Simulation summary

Formula, Case, Functional, Remark, Solute segregation energy to the energetically preferred site from a substitutional site in bulk TiSi2 (negative if bound) [eV]
S_Si substitutional defect at the (011) twin boundary in C54-type TiSi2, "one solute atom per 1.13 nm², with a the shortest axis and c the longest", RPBE, not checked against measurements, 0.04